Calculated properties

With DFT (PBEsol), we obtain for cubic NbRu2Al (space group No. 221) an incompressibility of 238 GPa.

With r²SCAN+rVV10, we obtain for orthorhombic CaNi2Pd2Al6 (space group No. 38) an electronic density of states near the Fermi level (within about 0.4 eV) of 0.362 states/eV per atom.

With HISS, we obtain for trigonal Ba2ScAl3O8 (space group No. 143) a calculated minimum direct energy gap of 6.213 eV.

Calculations on rhombohedral Co6Al2BC (space group No. 166) with DFT (r2SCAN) yield a density of 6.849 g/cm³, a mean distance to the closest neighbouring atom of 2.010 Å, a cell length a of 5.282 Å, a unit-cell edge length c of 25.91 Å and a ⟨d⟩ from the Co site to its 2 NNs of 1.868 Å.

With SOGGA, we obtain for trigonal Mn2Co3Al (space group No. 164) an electronic density of states near the Fermi level (within about 0.4 eV) of 0.683 states/eV per atom, a spin polarisation near the Fermi level of 77.03 % and a maximum local spin moment of 2.628 Bohr magnetons.

Calculations on orthorhombic LaFeSe3 (space group No. 62) with MS-B86bl yield a magnetization M of 0.55 Bohr magnetons per atom.

With DFT (PBEsol), we obtain for orthorhombic Ti3ZrNb2GeSi2 (space group No. 38) an atomic volume of 16.2 Å^3/atom.

Calculations on hexagonal Ta4V3 (space group No. 191) with RPA@r²SCAN yield an E_f of -0.02 eV per atom.